formula	space group	theory	result
rhombohedral CoTa₂V₃	No. 166	r²SCAN	unscreened free-carrier plasma energy ħω_p 3.56 eV; lowest plasmon energy 20.96 eV; solar-weighted absorptance of an optically thick sample 39 %; daylight transmittance of a 10 nm film 13 %; spectral width of the indefinite-permittivity range 0.00 eV; average interband ε₂ between 800 and 2500 nm 43
orthorhombic BaCuGa₅Pt	No. 44	r²SCAN	unscreened free-carrier plasma energy ħω_p 4.81 eV; smallest eigenvalue of the unscreened plasma frequency tensor 4.06 eV; lowest plasmon energy 12.70 eV; Q_LSP (−ε′/ε″) at 633 nm 0.37; solar-weighted absorptance of an optically thick sample 34 %; daylight transmittance of a 10 nm film 21 %